First-principles data

[r2SCAN-D4//ωB97X-D3(BJ)] the gas-phase dissociative electron attachment e⁻ + V(SMe)4 → V(SMe)3⁻ (rearranged) + SMe (remark: not checked against measurements): thermodynamic threshold (T = 0 K) = 1.28 eV
[RPBE] Ru grain-boundary diffusion in the Σ = 11 (113)[1-10] symmetric tilt GB of FCC Ir (remark: the same calculation in r2SCAN missed its lab check; not relaxed in its magnetic state): segregation energy relative to the most stable site in bulk Ir (negative = favourable) = 0.00 eV
[PBEsol ΔSCF on HSE06 geometries] Si3N4 on the polar faces of GaN, Si atom (bonded to 3 N at 1.73 to 1.80 Å; 1.7 Å from the defect's centre; 4.5 Å into the amorphous Si3N4 from the interface at the Ga face (0001) of GaN) at an N vacancy (charge 0; spin moment 1 μB; 3.4 Å into the amorphous Si3N4 from the interface at the Ga face (0001) of GaN) in a stack (remark: atoms' shifts narrowly missed their lab check; one small model of the interface; the mean of any spin-split line; the frozen core made Si's shifts 12% too large in test molecules): Si 2p binding energy shift with respect to the same atom without the defect = -0.80 eV
[rev-vdW-DF2 on r2SCAN+rVV10 geometries] fluorosilicate glass (SiOF) with 7% F (modelled as Si36F8O68), reaction Si-F + H2S → Si-SH + HF of one molecule with one Si-F bond, at one 1.58 Å bond picked as typical, with the attacked Si bonded to F at 1.58, O at 1.60, O at 1.62 and O at 1.62 Å, and the leaving F to 1 Si (remark: the same calculation in r2SCAN+rVV10 missed its lab check on reaction energies; the glass is a bond-switching model): net reaction energy (zero at infinitely separated molecule and glass, byproduct evolved as free gas, exothermic negative) = 0.94 eV
[r2SCAN] baddeleyite-type hafnia, complex formed by Hf-site Lu and O-site F, charge 0, on the O site with 3 Hf at 2.04 to 2.14 Å, atom: Hf with 6 O at 2.03 to 2.22 Å and 1 F at 2.11 Å, 2.1 Å from the defect: ground-state Bader charge of Hf = 2.66 e, Bader charge difference Δq of Hf (defective minus pristine crystal) = 0.00 e
[PBEsol (partly with r2SCAN force constants) + T-matrix and Boltzmann transport] diamond cubic Si (Fd-3m), I on Si's site, charge +2, 1 unpaired electron, no free-carrier scattering (remark: the same calculation in r2SCAN missed its lab check on dopants that give free carriers; leaves out scattering by the defect's spin or reorientation; from a small supercell, whose images affect the defect strongly): lattice heat conductivity for 1 × 10¹⁷ defects per cubic centimetre at room temperature = 130 W/m-K, κ_L at room temperature with 1 × 10¹⁸ defects/cm³ = 122 W/m-K, k_L (300 K, defect conc. 1e19 cm⁻³) = 94.3 W/m-K, phonon thermal conductivity at room temperature and a defect density of 1 × 10²⁰ cm⁻³ = 46.7 W/m-K
[HSE06 on r2SCAN geometries] a-In-Zn-O (cation ratio In:Zn = 5:1), In atom (neighbours O at 2.15, 2.18, 2.19 and 2.19 Å; H at 1.84 Å; nearest metal Zn at 2.86 Å; 1.84 Å from the defect) at an O vacancy holding one H (charge -1; as H on metal; the missing O was bonded to 4 In; nearest metals In at 1.7 Å, In at 2.4 Å, In at 2.4 Å, In at 2.8 Å and Zn at 3.4 Å) (remark: such values missed their lab check, which had only other elements; a learned potential made the glass; metals trap two of the electrons, and in HSE06 such forms are almost never as stable as charge +1): ¹¹⁵In NQCC (C_Q) = 313 MHz, η (EFG) = 0.37
[HSE06-D3(BJ)//r2SCAN+rVV10] ScF3(100) at its fivefold site, reaction Sc(CF3COO)2* + F* + CF3COOH(g) → Sc(CF3COO)3* + HF(g) at a top Sc atom (originally bonded to 5 F), 1.62 nm² cell (remark: not checked against measurements; a state may be metastable; includes a rearrangement of the surface): reaction energy of the ligand's uptake = 0.14 eV
[r2SCAN ΔSCF on r2SCAN+rVV10 geometries] bare TiN (100) substrate, S atom (bonded to Ti of the surface) of adsorbed atomic S, adsorbate coverage of 0.86 per nm² (remark: its lab check passed, but had no case like this; a bond of the surface opens): S 2p3/2 BE (vs. E_F, one-point calibration to experiment) = 159.91 eV
[PBEsol on r2SCAN geometries] clean W(100), one impact of a neutral 25 eV He atom, normal incidence, aim line 1.21 Å off one topmost W and 1.58 Å off a second topmost W, 0 K (remark: not checked against measurements; the slab is thin for this impact; one trajectory, not a mean): net energy change after the He impact: relaxed slab with the He plus whatever left it at rest, minus pristine slab plus free He = 5.59 eV
[HSE06] (O2)_i in amorphous In–Ga–Zn–O (In:Ga:Zn = 3:2:1) (remark: a learned potential made the glass; not checked against measurements; it may sooner change its charge at most sites; a lower hop is often missed; one hop doesn't show how mobile it is; the sites that gave a value needn't be typical): std. dev. among sites neighboring voids of the lowest single-hop E_a for O2 migration (charge 0) = 0.30 eV
[transition-state theory on RPBE with PBEsol's prefactor] lone Al adatom on 1.5% biaxially compressed Ti(0001) (remark: not checked against measurements; only a scale, as the barrier is under 3 kT): adatom hop rate per path along the easy diffusion direction at 25 °C = 4.2e+11 s⁻¹, adatom hop rate per path along the easy diffusion direction at 100 °C = 6.5e+11 s⁻¹, adatom hop rate per path along the easy diffusion direction at 250 °C = 1.1e+12 s⁻¹, adatom hop rate per path along the easy diffusion direction at 400 °C = 1.4e+12 s⁻¹
[r2SCAN] HZO (P21), Cr in an interstitial position, atomically ordered alloy (remark: this charge state isn't settled): Q_Bader(Cr), q = +6 = 2.22 e, Q_Bader(Cr), q = +1 = 1.15 e, Q_Bader(Cr), q = 0 = 0.89 e
[r2SCAN] diffusion of the interstitial C along the coherent interface of C54 TiSi2(001) with O-terminated α-quartz SiO2(0001), 1:1 commensurate surface cells, twist angle 0.1°, in-plane strains of -2.9% and -3.4% in SiO2, axes chosen so that a < b < c (remark: this method missed its lab check; an idealized interface): migration barrier along [110] = 2.15 eV, migration activation energy in-plane, at right angles to [110] = 2.15 eV, lowest-direction migration energy relative to bulk = 1.18 eV, migration barrier in the easiest direction minus the bulk's, plus the segregation energy = -0.77 eV
[HISS] zinc-blende gallium arsenide (F-43m), As self-interstitial, spin magnetic moments of 1 and 0 μB in charge states 0 and -1, respectively, metastable in charge state 0 (remark: other motions may carry the capture; such barriers missed their lab check, and real ones can be far lower): Marcus barrier height for electron trapping at the defect with charge 0 = 0.05 eV
[rev-vdW-DF2] Ni(CH3NC(CH3)NCH2)(Me-amd) adsorbed on Al-terminated Ni2Al3(10-11), Me-amd: N,N'-dimethylacetamidinate: d(Ni_ads–Al_surf), shortest = 2.34 Å, d(C_ads–Al_surf), shortest = 2.04 Å, d(N_ads–Al_surf), shortest = 1.93 Å, maximum C–N bond distance in the adsorbate = 1.51 Å, d_max(C-C) within the adsorbate = 1.52 Å, maximum Ni–N bond distance in the adsorbate = 2.11 Å